Relaxed structures from a DFT study of interstitial O in a stack of amorphous HfO2 and amorphous SiO2 between TiN(001) electrodes with 1.7 more O per nm²

They can include metastable forms and reference structures, such as a clean host or a free molecule. Learned potentials proposed many of the starting structures, and made any amorphous part.

A periodic cell (Hf35N65O123Si24Ti65), relaxed in r2SCAN:
312
Lattice="10.79 0 0 0 10.79 0 -0.2897 2.055 31.5144" pbc="T T T"
N 6.383 0.295 0.048
N 5.535 4.42 0.023
N 0.566 7.726 0.011
N 8.861 9.414 0.038
N 2.243 10.227 0.038
N 3.931 1.946 0.053
N 8.056 2.743 0.107
Ti 3.485 4.018 0.146
N 9.7 5.278 0.076
Ti 1.002 5.696 0.139
Ti 5.117 6.494 0.146
N 7.185 6.882 0.071
Ti 2.644 8.145 0.146
N 4.684 8.553 0.061
Ti 4.311 10.631 0.082
Ti 5.96 2.333 0.168
Ti 6.413 0.266 2.147
N 8.474 0.691 2.102
Ti 10.548 1.101 2.08
N 1.811 1.518 2.086
Ti 3.86 1.909 2.135
N 5.977 2.342 2.13
Ti 8.109 2.752 2.122
N 10.128 3.179 2.088
Ti 1.371 3.542 2.132
N 3.476 4.005 2.123
N 7.631 4.828 2.107
Ti 9.666 5.251 2.125
N 0.977 5.669 2.109
Ti 3.053 6.082 2.127
N 5.141 6.501 2.122
Ti 7.245 6.925 2.123
N 9.284 7.335 2.092
Ti 0.519 7.776 2.139
N 2.633 8.167 2.119
N 6.809 8.989 2.094
Ti 8.874 9.414 2.112
N 0.151 9.83 2.076
Ti 2.205 10.276 2.115
N 4.311 10.649 2.122
Ti 5.595 4.428 2.163
Ti 4.742 8.592 2.155
N 10.538 1.109 4.239
Ti 5.972 2.336 4.225
N 8.049 2.76 4.248
N 1.394 3.59 4.233
Ti 3.466 4.009 4.226
N 5.557 4.423 4.242
N 9.698 5.254 4.23
Ti 0.993 5.679 4.212
Ti 5.13 6.502 4.219
N 7.22 6.912 4.244
N 0.569 7.755 4.228
Ti 2.64 8.163 4.232
N 4.733 8.577 4.244
Ti 6.817 8.999 4.232
N 8.878 9.407 4.223
Ti 4.307 10.656 4.246
N 6.394 11.059 4.245
Ti 8.464 0.694 4.296
Ti 1.82 1.518 4.297
N 3.884 1.934 4.258
Ti 10.114 3.171 4.28
Ti 7.636 4.83 4.273
N 3.06 6.088 4.25
Ti 9.29 7.329 4.267
Ti 0.156 9.832 4.255
N 2.228 10.245 4.261
N 5.965 2.342 6.342
Ti 1.37 3.601 6.346
N 3.464 4.017 6.326
Ti 5.554 4.43 6.317
Ti 9.694 5.259 6.322
N 0.982 5.68 6.349
N 5.145 6.503 6.324
Ti 0.574 7.759 6.322
N 2.656 8.169 6.343
Ti 4.748 8.574 6.326
Ti 8.891 9.399 6.333
Ti 6.396 11.041 6.342
N 8.463 0.688 6.38
Ti 10.54 1.097 6.376
N 1.809 1.524 6.388
Ti 3.881 1.948 6.412
Ti 8.032 2.769 6.385
N 10.104 3.177 6.393
N 7.625 4.835 6.366
Ti 3.082 6.094 6.394
Ti 7.205 6.909 6.384
N 9.294 7.327 6.378
N 6.818 8.989 6.391
N 0.162 9.825 6.381
Ti 2.229 10.237 6.412
N 4.313 10.65 6.369
Ti 8.435 0.655 8.446
Ti 1.76 1.576 8.447
Ti 5.947 2.343 8.418
Ti 10.111 3.228 8.444
Ti 3.456 4.035 8.373
N 5.532 4.428 8.375
Ti 7.616 4.787 8.444
N 9.704 5.246 8.41
Ti 0.927 5.703 8.434
Ti 5.169 6.528 8.393
N 0.581 7.756 8.434
Ti 2.664 8.167 8.42
N 4.772 8.594 8.397
N 8.899 9.397 8.416
Ti 4.377 10.587 8.377
N 3.864 1.931 8.548
N 1.356 3.63 8.459
N 3.075 6.095 8.529
N 7.234 6.906 8.545
Ti 9.346 7.319 8.464
Ti 6.85 9.047 8.54
Ti 0.131 9.767 8.465
N 6.381 11.047 8.462
N 10.537 1.107 8.56
N 8.027 2.751 8.607
N 2.276 10.24 8.717
O 5.871 2.402 10.431
O 2.892 8.08 10.444
O 8.515 0.705 10.504
O 3.131 4.036 10.531
O 7.605 4.772 10.492
O 5.187 6.558 10.49
O 9.234 7.119 10.531
O 0.206 9.905 10.491
O 1.681 1.917 10.623
O 1.017 5.819 10.55
O 7.154 8.91 10.611
Hf 3.885 2.135 10.711
O 10.09 3.044 10.689
Hf 3.279 6.116 10.676
Hf 7.178 6.792 10.736
Hf 7.775 2.787 10.952
Hf 2.171 9.808 11.037
Hf 10.594 1.006 11.105
O 3.962 10.875 11.255
Hf 1.04 3.953 11.366
Hf 10.486 7.071 12.022
Hf 7.903 10.148 12.039
O 5.636 4.45 12.209
O 1.394 8.169 12.397
O 6.82 1.171 12.504
O 1.319 11.085 12.528
O 10.507 5.049 12.609
O 2.603 5.443 12.605
O 9.447 1.04 12.747
O 9.373 8.812 12.737
O 3.913 2.243 12.76
O 8.134 3.466 12.884
O 7.217 6.717 12.865
O 6.098 9.537 12.957
Hf 4.912 11.224 13.21
O 1.316 3.106 13.496
O 4.962 4.61 13.498
Hf 6.946 4.851 13.774
Hf 2.321 7.134 13.824
O 4.174 7.66 13.795
Hf 8.068 1.741 14.106
Hf 3.185 3.869 14.108
O 10.49 6.968 14.181
Hf 6.117 7.911 14.176
O 3.352 10.351 14.278
Hf 1.797 0.963 14.355
O 8.208 10.395 14.426
Hf 10.609 4.708 14.594
Hf 9.791 8.961 14.744
O 1.786 5.428 15.024
O 5.929 11.628 14.966
O 3.476 2.051 15.117
O 9.671 2.918 15.102
O 6.766 3.243 15.138
O 0.18 10.683 15.057
O 6.111 6.159 15.243
O 8.569 5.192 15.433
O 1.742 8.347 15.372
O 7.993 8.123 15.484
O 5.508 9.069 15.789
O 4.143 4.235 15.893
Hf 3.523 9.185 16.122
O 8.164 1.456 16.251
O 1.237 2.011 16.25
Hf 5.11 2.292 16.268
Hf 7.108 10.317 16.279
O 3.47 7.013 16.496
Hf 10.221 1.111 16.604
Hf 8.213 3.507 16.746
O -0.061 5.309 16.732
O 10.304 7.901 16.691
Hf 1.383 6.804 16.805
Hf 5.012 5.727 16.852
Hf 8.613 6.717 16.892
O 9.137 10.115 17.001
O 3.048 10.844 16.952
O 6.225 3.877 17.508
O 6.068 11.603 17.549
O 6.729 6.768 17.735
O 9.841 2.77 17.764
Hf 2.225 1.575 17.999
O 4.084 2.522 18.115
O 8.656 4.97 18.241
O 1.46 8.445 18.177
O 6.947 9.341 18.169
O 0.484 11.061 18.154
Hf 10.29 9.207 18.413
O 4.112 8.978 18.494
Hf 0.05 4.298 18.591
O 1.595 5.782 18.612
O 4.461 6.216 18.747
O 9.129 7.454 18.976
O 1.477 3.113 19.079
Hf 5.713 7.934 19.072
O 7.525 2.104 19.233
Hf 5.809 3.053 19.314
Hf 7.021 10.977 19.36
Hf 2.507 9.171 19.705
O 8.99 10.309 19.941
O 2.715 11.308 19.881
Hf 2.934 5.722 20.093
Hf 8.384 5.927 20.11
O 5.31 11.995 20.159
O 0.445 9.278 20.39
O 7.018 4.318 20.548
O 10.132 4.775 20.535
O 4.559 4.471 20.613
O 6.281 6.671 20.633
O 6.276 9.372 20.627
O 3.075 7.58 20.678
Si 3.903 11.693 20.912
Si 10.012 10.02 21.195
Si 5.857 5.224 21.275
O 1.701 5.128 21.549
O 4.117 10.248 21.655
O 3.72 2.136 21.938
Si 0.276 4.529 21.941
O 10.583 11.32 21.927
O 8.402 6.24 22.028
Si 5.664 9.809 22.057
O 0.375 2.962 22.293
O 9.296 9.067 22.293
O 6.514 11.118 22.522
O 5.726 5.179 22.866
Si 0.434 1.535 23.01
O 10.351 5.177 23.24
O 5.631 8.727 23.24
O 1.963 11.889 23.355
Si 3.353 1.89 23.528
O 6.555 2.787 23.499
Si 8.913 5.886 23.508
O 0.645 8.46 23.631
Si 9.817 8.641 23.782
Si 6.217 12.035 23.852
O 3.186 9.197 24.048
Si 6.396 4.304 24.075
O 4.614 11.853 24.138
O 7.86 4.949 24.323
O 9.119 7.284 24.287
O 10.472 12.193 24.43
O 3.181 3.193 24.46
Si 4.613 8.56 24.488
Si 1.757 8.885 24.736
O 4.333 7.001 24.809
O 9.536 9.797 24.865
O 7.089 11.483 25.051
O 5.403 4.26 25.356
O 1.236 10.215 25.472
Si -0.23 10.916 25.455
Si 3.854 3.918 25.769
O 1.963 7.663 25.785
O 5.141 9.194 25.88
O 2.972 5.234 26.078
Si 3.297 6.788 26.065
Si 7.16 11.586 26.677
O 10.248 11.365 26.939
O 7.869 2.216 26.966
O 3.77 3.122 27.156
O 7.871 10.213 27.154
O 5.625 11.729 27.189
O 4.014 7.37 27.407
Si 4.925 8.726 27.448
O 8.212 4.818 27.59
O 8.676 7.506 27.613
O 1.702 12.452 27.632
O 10.182 3.023 27.823
Si 8.581 3.275 27.978
Si 0.121 12.378 28.025
Si 7.914 8.889 28.118
O 6.326 8.476 28.165
O 4.167 9.895 28.298
Si 2.832 2.555 28.369
Si 8.538 6.13 28.529
Si 5.002 11.281 28.617
O 3.928 12.396 29.209
O 2.096 3.529 29.4
O 9.802 5.648 29.441
O 8.093 2.922 29.472
O 8.678 9.297 29.475
O -0.084 11.813 29.497
O 7.342 6.506 29.559
O 6.242 11.067 29.583
Ti 8.15 2.775 31.293
Ti 1.613 3.584 31.27
Ti 9.892 5.275 31.268
Ti 8.957 9.358 31.289
Ti -0.133 11.856 31.343
Ti 7.291 6.852 31.369
Ti 6.505 11.069 31.445
N 10.273 3.193 31.508
N 1.134 5.647 31.505
N 2.769 8.138 31.494

A periodic cell (Hf35N65O123Si24Ti65), relaxed in r2SCAN:
312
Lattice="10.79 0 0 0 10.79 0 -0.2897 2.055 31.5144" pbc="T T T"
N 6.448 0.258 0.038
N 3.997 1.911 0.043
N 5.599 4.383 0.012
N 0.625 7.688 -0.001
N 8.919 9.375 0.029
N 2.311 10.186 0.028
N 8.12 2.706 0.094
Ti 3.551 3.979 0.132
N 9.761 5.246 0.062
Ti 1.063 5.659 0.128
Ti 5.179 6.456 0.133
N 7.249 6.847 0.063
Ti 2.71 8.108 0.132
N 4.747 8.516 0.051
Ti 4.37 10.595 0.067
Ti 6.028 2.299 0.155
Ti 6.485 0.232 2.135
N 8.538 0.654 2.097
Ti 10.605 1.068 2.069
N 1.876 1.483 2.061
Ti 3.928 1.875 2.124
N 6.045 2.306 2.12
Ti 8.175 2.719 2.113
N 10.192 3.145 2.08
Ti 1.434 3.506 2.117
N 3.542 3.967 2.11
Ti 5.665 4.39 2.15
N 7.697 4.792 2.099
Ti 9.731 5.216 2.11
N 1.04 5.63 2.1
Ti 3.117 6.04 2.12
N 5.207 6.463 2.109
Ti 7.314 6.888 2.119
N 9.348 7.297 2.087
Ti 0.577 7.73 2.123
N 2.698 8.127 2.101
Ti 4.81 8.555 2.138
N 6.873 8.952 2.084
Ti 8.937 9.376 2.1
N 0.214 9.791 2.063
Ti 2.27 10.237 2.111
N 4.378 10.612 2.108
N 10.604 1.072 4.219
N 3.956 1.897 4.24
Ti 6.046 2.303 4.219
N 8.119 2.724 4.246
N 1.465 3.554 4.221
Ti 3.538 3.972 4.214
N 5.626 4.385 4.232
N 9.769 5.216 4.232
Ti 1.056 5.636 4.193
N 3.127 6.048 4.23
Ti 5.201 6.463 4.214
N 7.288 6.874 4.234
N 0.635 7.711 4.218
Ti 2.706 8.117 4.212
N 4.799 8.536 4.226
Ti 6.886 8.963 4.227
N 8.943 9.369 4.217
Ti 0.215 9.787 4.225
N 2.295 10.202 4.227
Ti 4.381 10.617 4.23
N 6.463 11.024 4.236
Ti 8.533 0.663 4.294
Ti 1.885 1.478 4.266
Ti 10.182 3.141 4.275
Ti 7.707 4.791 4.267
Ti 9.357 7.287 4.273
N 1.884 1.478 6.34
N 6.037 2.309 6.345
Ti 1.452 3.559 6.336
N 3.539 3.979 6.331
Ti 5.627 4.395 6.311
Ti 9.78 5.219 6.34
Ti 3.141 6.044 6.346
N 5.212 6.463 6.322
Ti 0.639 7.706 6.315
N 2.723 8.119 6.329
Ti 4.815 8.53 6.31
Ti 8.954 9.362 6.332
Ti 2.294 10.18 6.335
N 4.382 10.612 6.343
Ti 6.47 11.014 6.335
N 8.535 0.654 6.386
Ti 10.611 1.062 6.353
Ti 3.952 1.918 6.374
Ti 8.111 2.738 6.393
N 10.184 3.141 6.399
N 7.702 4.8 6.371
N 1.058 5.637 6.359
Ti 7.283 6.873 6.367
N 9.363 7.287 6.38
N 6.884 8.954 6.381
N 0.228 9.778 6.365
N 5.607 4.399 8.343
Ti 4.432 10.559 8.335
Ti 8.53 0.63 8.449
Ti 1.861 1.452 8.389
Ti 5.988 2.306 8.441
N 1.466 3.566 8.438
Ti 3.525 4.042 8.426
N 9.792 5.21 8.437
Ti 5.2 6.479 8.402
N 0.648 7.71 8.421
Ti 2.732 8.108 8.429
N 4.828 8.559 8.377
N 8.96 9.366 8.416
N 10.609 1.064 8.496
Ti 10.239 3.204 8.481
Ti 7.683 4.76 8.463
Ti 1.048 5.668 8.5
N 3.145 6.07 8.51
N 7.286 6.879 8.527
Ti 9.413 7.281 8.469
Ti 6.897 9.021 8.519
Ti 0.201 9.724 8.467
N 2.343 10.145 8.505
N 6.448 11.019 8.46
N 3.931 1.894 8.56
N 8.101 2.722 8.631
O 1.888 1.186 10.347
O 5.877 2.402 10.402
O 5.249 6.468 10.423
O 2.901 8.077 10.409
O 3.459 4.15 10.473
O 7.604 4.785 10.476
O 9.25 7.176 10.537
O 0.263 9.859 10.47
O 8.719 0.709 10.605
O 10.34 3.044 10.643
O 1.17 5.827 10.59
O 7.085 8.915 10.575
Hf 3.771 2.146 10.82
Hf 7.208 6.79 10.755
Hf 7.744 2.752 10.943
Hf -0.053 1.034 11.132
Hf 3.383 6.183 11.058
Hf 2.194 9.831 11.103
O 3.99 10.825 11.362
Hf 0.86 4.227 11.764
Hf 7.769 10.161 12.004
Hf 10.4 7.34 12.113
O 2.173 2.72 12.229
O 7.161 1.276 12.444
O 1.405 8.2 12.467
O 4.588 2.245 12.681
O 10.253 5.336 12.687
O 9.384 9.091 12.666
O 1.357 10.97 12.664
O 8 3.65 12.797
O 2.45 5.412 12.78
O 7.033 6.857 12.839
O 4.111 7.276 12.893
O 10.031 1.641 12.984
O 5.038 4.696 13.007
O 6.043 9.667 12.986
Hf 4.564 11.124 13.351
Hf 3.439 3.704 13.651
Hf 6.776 4.941 13.789
O 1.01 3.641 14.05
Hf 2.405 7.447 14
Hf 5.604 7.985 13.988
Hf 8.192 1.963 14.086
Hf 1.074 1.553 14.176
O 10.157 7.241 14.209
O 3.621 9.395 14.187
O 8.166 10.582 14.35
O 3.172 1.636 14.582
Hf 10.442 5.035 14.727
Hf 9.652 9.15 14.754
O 6.745 3.302 15.047
O 5.689 11.57 14.985
O 1.461 5.99 15.126
O 5.756 6.256 15.106
O 9.542 3.199 15.221
O -0.119 10.925 15.185
O 8.278 5.392 15.527
O 1.604 8.672 15.525
O 7.914 8.396 15.593
O 3.994 3.959 15.665
O 5.392 9.024 15.842
O 8.08 1.541 16.173
O 3.399 7.14 16.247
Hf 6.973 10.34 16.174
Hf 4.587 1.955 16.28
Hf 3.453 9.308 16.345
O 1.137 2.074 16.39
Hf 4.811 5.605 16.712
Hf 10.054 1.233 16.812
Hf 7.981 3.578 16.756
O 10.429 5.647 16.823
Hf 1.171 7.072 16.836
O 10.137 8.216 16.791
Hf 8.442 6.883 16.942
O 3.249 11.237 16.878
O 6.028 3.97 17.464
O 8.803 10.445 17.5
O 5.929 11.597 17.492
O 6.494 6.746 17.607
O 9.72 2.944 17.804
O 6.727 9.287 18.104
Hf 2.035 1.701 18.157
O 3.922 2.604 18.193
O 8.476 5.064 18.306
O 1.375 8.633 18.289
O 0.397 11.15 18.302
O 3.934 9.06 18.491
Hf -0.135 4.492 18.6
O 1.413 5.939 18.585
O 4.21 6.215 18.555
Hf 10.15 9.326 18.579
O 7.459 2.134 19.007
O 8.971 7.534 19.049
Hf 5.525 7.898 18.978
O 1.375 3.33 19.109
Hf 5.74 3.048 19.227
Hf 7.034 10.942 19.211
Hf 2.415 9.192 19.875
O 2.663 11.349 19.922
Hf 2.795 5.682 20.01
O 8.902 10.331 20.112
O 5.319 11.971 20.107
Hf 8.228 5.978 20.151
O 4.43 4.469 20.523
O 6.129 6.618 20.54
O 0.368 9.31 20.539
O 6.235 9.337 20.55
O 6.904 4.275 20.557
O 9.996 4.83 20.57
O 3.076 7.527 20.646
Si 3.926 11.693 20.886
Si 5.717 5.179 21.23
Si 9.923 10.041 21.349
O 1.585 5.186 21.529
O 4.085 10.214 21.596
O 3.769 2.115 21.943
Si 0.174 4.573 21.948
Si 5.648 9.762 21.986
O 10.474 11.36 22.047
O 8.248 6.31 22.075
O 0.306 3.01 22.335
O 9.221 9.063 22.418
O 6.459 11.076 22.505
O 5.604 5.127 22.824
Si 0.397 1.589 23.066
O 10.245 5.225 23.24
O 5.595 8.676 23.172
O 1.936 11.911 23.307
Si 3.344 1.872 23.52
O 6.499 2.754 23.479
Si 8.804 5.918 23.526
O 0.598 8.406 23.69
Si 6.18 11.996 23.833
Si 9.777 8.616 23.882
Si 6.318 4.277 24.029
O 3.161 9.143 23.999
O 4.58 11.816 24.152
O 7.762 4.946 24.305
O 9.04 7.276 24.371
Si 4.597 8.518 24.437
O 3.149 3.167 24.46
O 10.507 12.232 24.524
Si 1.752 8.857 24.741
O 4.316 6.964 24.785
O 9.557 9.803 24.941
O 7.086 11.464 25.021
O 5.364 4.242 25.336
O 1.277 10.218 25.452
Si -0.189 10.916 25.497
Si 3.827 3.897 25.763
O 1.978 7.662 25.813
O 5.137 9.161 25.827
O 2.949 5.214 26.085
Si 3.303 6.763 26.061
Si 7.192 11.569 26.645
O 7.924 2.187 26.935
O 10.299 11.309 26.997
O 7.897 10.195 27.131
O 3.789 3.103 27.153
O 5.666 11.721 27.18
O 4.051 7.338 27.388
Si 4.957 8.698 27.403
O 8.263 4.789 27.578
O 8.725 7.482 27.596
O 1.749 12.413 27.644
O 10.232 2.993 27.817
Si 8.63 3.243 27.956
Si 0.173 12.353 28.046
O 6.365 8.439 28.108
Si 7.951 8.865 28.086
O 4.215 9.869 28.266
Si 2.877 2.524 28.373
Si 8.589 6.105 28.512
Si 5.049 11.25 28.6
O 3.981 12.367 29.205
O 2.141 3.496 29.404
O 9.855 5.622 29.424
O 8.712 9.271 29.45
O 8.142 2.883 29.452
O 7.396 6.482 29.547
O -0.028 11.799 29.519
O 6.287 11.023 29.569
Ti 9.952 5.241 31.246
Ti 8.215 2.741 31.271
Ti 1.669 3.552 31.274
Ti 9.014 9.324 31.257
Ti 7.355 6.819 31.359
Ti 6.566 11.033 31.427
Ti -0.068 11.815 31.357
N 10.33 3.164 31.501
N 1.196 5.613 31.49
N 2.834 8.102 31.482

A periodic cell (Hf35N65O123Si24Ti65), relaxed in r2SCAN:
312
Lattice="10.79 0 0 0 10.79 0 -0.2897 2.055 31.5144" pbc="T T T"
N 6.458 0.259 0.039
N 4.006 1.912 0.04
N 5.608 4.383 0.012
N 4.756 8.517 0.05
N 8.928 9.372 0.024
N 2.316 10.185 0.022
N 8.131 2.708 0.092
Ti 3.562 3.978 0.13
N 9.771 5.247 0.056
Ti 1.073 5.66 0.126
Ti 5.19 6.457 0.132
N 7.258 6.85 0.062
Ti 2.722 8.11 0.131
Ti 4.377 10.598 0.068
Ti 6.038 2.3 0.153
Ti 6.497 0.23 2.133
N 8.552 0.653 2.092
Ti 10.62 1.066 2.058
N 1.888 1.482 2.063
Ti 3.94 1.873 2.123
N 6.058 2.306 2.118
Ti 8.192 2.718 2.115
N 10.205 3.144 2.08
Ti 1.444 3.506 2.115
N 3.554 3.967 2.107
Ti 5.677 4.391 2.148
N 7.71 4.793 2.097
Ti 9.745 5.217 2.107
N 1.053 5.63 2.098
Ti 3.13 6.041 2.122
N 5.221 6.463 2.108
Ti 7.328 6.889 2.12
N 9.361 7.297 2.087
Ti 0.59 7.728 2.12
N 2.71 8.126 2.1
Ti 4.823 8.555 2.137
N 6.886 8.952 2.083
Ti 8.952 9.375 2.098
N 0.226 9.79 2.064
Ti 2.278 10.234 2.109
N 4.389 10.612 2.108
N 10.621 1.069 4.22
N 3.973 1.894 4.238
Ti 6.06 2.301 4.216
N 8.136 2.723 4.24
N 1.483 3.552 4.222
Ti 3.554 3.969 4.212
N 5.642 4.384 4.229
N 9.786 5.215 4.229
Ti 1.071 5.637 4.187
N 3.144 6.046 4.229
Ti 5.218 6.462 4.212
N 7.305 6.873 4.234
N 0.652 7.709 4.22
Ti 2.721 8.117 4.213
N 4.816 8.535 4.228
Ti 6.903 8.96 4.227
N 8.96 9.366 4.218
Ti 0.232 9.782 4.236
N 2.313 10.199 4.23
Ti 4.398 10.615 4.227
N 6.479 11.022 4.232
Ti 8.55 0.659 4.291
Ti 1.902 1.474 4.267
Ti 10.202 3.139 4.28
Ti 7.726 4.79 4.263
Ti 9.377 7.285 4.273
N 1.907 1.474 6.344
N 6.058 2.306 6.341
Ti 1.476 3.557 6.338
N 3.562 3.976 6.33
Ti 5.648 4.398 6.306
Ti 9.801 5.221 6.336
Ti 3.163 6.042 6.339
N 5.232 6.461 6.323
Ti 0.662 7.7 6.322
N 2.744 8.115 6.334
Ti 4.835 8.526 6.315
Ti 8.972 9.354 6.336
Ti 2.323 10.176 6.342
Ti 6.485 11.004 6.329
N 8.552 0.65 6.372
Ti 10.636 1.06 6.374
Ti 3.969 1.912 6.373
Ti 8.131 2.737 6.374
N 10.205 3.142 6.387
N 7.723 4.8 6.372
N 1.081 5.633 6.36
Ti 7.303 6.872 6.364
N 9.385 7.284 6.388
N 6.903 8.949 6.383
N 0.25 9.771 6.371
N 4.403 10.607 6.353
N 5.638 4.397 8.337
Ti 8.498 0.621 8.422
Ti 1.928 1.445 8.388
Ti 6.02 2.311 8.439
N 1.491 3.558 8.437
Ti 3.556 4.037 8.434
N 9.813 5.216 8.436
Ti 5.228 6.477 8.409
N 0.676 7.695 8.44
Ti 2.761 8.104 8.438
N 4.851 8.549 8.384
N 8.983 9.36 8.419
Ti 4.468 10.557 8.369
N 10.629 1.063 8.498
Ti 10.247 3.242 8.453
Ti 7.698 4.756 8.466
Ti 1.08 5.663 8.53
N 3.174 6.064 8.5
N 7.31 6.872 8.539
Ti 9.434 7.264 8.499
Ti 6.921 9.003 8.533
Ti 0.237 9.684 8.451
N 2.365 10.143 8.498
N 6.47 11.013 8.451
N 3.964 1.895 8.556
N 8.12 2.724 8.603
O 1.932 1.164 10.404
O 5.941 2.414 10.396
O 3.568 4.139 10.445
O 5.272 6.455 10.414
O 2.923 8.071 10.424
O 7.635 4.772 10.504
O 0.343 9.838 10.535
O 8.636 11.47 10.536
O 10.253 3.114 10.597
O 1.245 5.713 10.577
O 9.272 7.161 10.571
O 7.105 8.893 10.585
Hf 10.659 1.04 10.748
Hf 3.85 2.132 10.823
Hf 7.222 6.775 10.787
Hf 7.786 2.762 10.99
Hf 3.402 6.157 11.069
Hf 2.29 9.842 11.121
O 4.17 10.789 11.176
Hf 0.861 4.149 11.8
Hf 7.767 10.13 12.039
O 2.305 2.743 12.245
Hf 10.356 7.342 12.216
O 7.238 1.252 12.427
O 1.392 8.149 12.509
O 10.559 1.386 12.679
O 4.66 2.154 12.68
O 10.262 5.301 12.701
O 9.357 9.073 12.746
O 2.487 5.363 12.788
O 7.963 3.575 12.937
O 7.05 6.802 12.862
O 4.159 7.211 12.884
O 5.12 4.642 13.004
O 6.029 9.644 13.014
O 2.311 10.815 12.967
Hf 4.405 11.046 13.303
Hf 3.527 3.707 13.661
Hf 6.809 4.98 13.852
O 0.935 3.554 13.991
Hf 2.438 7.38 14.002
Hf 1.234 1.455 14.061
Hf 5.588 8 14.075
Hf 7.756 1.901 14.261
O 10.039 7.181 14.263
O 3.742 9.145 14.332
O 8.183 10.593 14.413
O 3.318 1.762 14.663
Hf 10.396 4.883 14.726
Hf 9.657 9.123 14.874
O 5.758 11.541 14.93
O 0.031 10.876 15.019
O 1.403 5.924 15.055
O 9.403 2.95 15.198
O 6.532 3.254 15.203
O 5.763 6.249 15.152
O 1.574 8.585 15.516
O 8.262 5.238 15.568
O 7.843 8.289 15.573
O 3.975 4.045 15.706
O 5.382 8.958 16.029
Hf 4.656 2.002 16.244
Hf 6.971 10.245 16.218
O 1.135 2.101 16.284
O 3.33 7.042 16.296
O 7.953 1.457 16.381
Hf 3.39 9.248 16.428
Hf 10.066 1.217 16.589
O 10.487 5.429 16.8
Hf 4.794 5.629 16.759
Hf 1.188 6.928 16.803
O 10.164 7.984 16.789
O 3.241 11.201 16.821
Hf 8.438 6.782 16.908
Hf 7.922 3.455 16.951
O 9.088 10.182 16.964
O 5.842 11.493 17.523
O 5.993 4.05 17.557
O 6.537 6.761 17.653
O 9.714 2.83 17.827
Hf 2.005 1.669 18.044
O 3.905 2.612 18.149
O 1.424 8.633 18.203
O 6.934 9.354 18.183
O 0.383 11.14 18.155
O 8.497 5.016 18.331
Hf 10.172 9.291 18.434
O 3.976 9.085 18.544
Hf -0.129 4.393 18.611
O 1.389 5.909 18.625
O 4.229 6.291 18.621
O 7.323 2.253 18.956
O 8.98 7.525 19.035
Hf 5.602 7.96 18.976
O 1.371 3.244 19.089
Hf 5.584 3.169 19.29
Hf 6.882 11.06 19.253
Hf 2.378 9.236 19.841
O 8.885 10.43 19.936
O 2.611 11.377 19.893
Hf 2.773 5.784 20.054
Hf 8.249 5.992 20.139
O 5.23 12.068 20.142
O 0.329 9.369 20.43
O 6.866 4.35 20.573
O 4.406 4.569 20.587
O 9.996 4.836 20.577
O 6.129 6.716 20.569
O 6.167 9.435 20.556
O 2.971 7.609 20.716
Si 3.826 11.752 20.897
Si 9.875 10.117 21.208
Si 5.719 5.283 21.266
O 1.58 5.203 21.552
O 4.022 10.29 21.621
O 3.669 2.187 21.939
Si 0.161 4.602 21.96
Si 5.583 9.839 22
O 10.441 11.405 21.965
O 8.232 6.31 22.063
O 0.283 3.039 22.332
O 9.184 9.134 22.296
O 6.416 11.15 22.497
O 5.599 5.217 22.858
Si 0.352 1.604 23.027
O 5.553 8.742 23.174
O 10.231 5.258 23.251
O 1.888 11.927 23.308
Si 3.281 1.919 23.522
O 6.469 2.819 23.487
Si 8.788 5.955 23.521
O 0.556 8.475 23.609
Si 9.731 8.69 23.772
Si 6.14 12.062 23.833
O 3.12 9.188 23.993
Si 6.298 4.34 24.051
O 4.537 11.878 24.137
O 7.748 5.001 24.331
O 9.008 7.354 24.298
Si 4.553 8.564 24.436
O 3.095 3.208 24.472
O 10.448 12.256 24.479
Si 1.694 8.887 24.695
O 4.273 7.008 24.776
O 9.496 9.858 24.853
O 7.04 11.505 25.015
O 5.325 4.286 25.344
O 1.212 10.233 25.426
Si 10.543 10.944 25.454
Si 3.788 3.935 25.768
O 1.908 7.674 25.753
O 5.096 9.201 25.826
Si 3.244 6.803 26.04
O 2.91 5.25 26.089
Si 7.164 11.583 26.639
O 7.906 2.195 26.939
O 10.264 11.333 26.962
O 7.865 10.199 27.111
O 3.758 3.131 27.153
O 5.643 11.739 27.182
O 3.978 7.389 27.371
Si 4.917 8.725 27.398
O 8.249 4.793 27.577
O 8.696 7.487 27.581
O 1.735 12.414 27.64
O 10.221 2.998 27.812
Si 8.619 3.248 27.956
Si 0.154 12.352 28.028
O 6.33 8.442 28.091
Si 7.919 8.869 28.071
O 4.194 9.892 28.279
Si 2.857 2.533 28.372
Si 8.575 6.113 28.504
Si 5.036 11.268 28.607
O 3.972 12.389 29.207
O 2.121 3.502 29.406
O 9.85 5.634 29.412
O 8.687 9.274 29.434
O 8.142 2.888 29.455
O 7.39 6.489 29.546
O -0.043 11.79 29.501
O 6.282 11.036 29.565
Ti 9.96 5.25 31.23
Ti 9.014 9.325 31.24
Ti 8.223 2.743 31.274
Ti 1.672 3.553 31.278
Ti -0.058 11.807 31.341
Ti 7.364 6.819 31.361
Ti 6.573 11.035 31.423
N 10.34 3.165 31.499
N 1.202 5.615 31.487
N 2.845 8.102 31.483
N 0.344 9.745 31.508
